Simulation summary

ordered Ta₁.₅Nb₀.₅VN₃ in P321 by GGA-PBE (remark: doubtful: it includes the strain energy of another functional's geometry) → alloy formation enthalpy from the P321 parent compounds TaNbN₂ and TaVN₂ 15.22 meV per atom
Ta₃Nb₂VN₆ in P321 by vdW-DF-cx (remark: doubtful: it includes the strain energy of another functional's geometry) → alloy formation enthalpy from the P321 parent compounds TaNbN₂ and TaVN₂ 1.292 meV per atom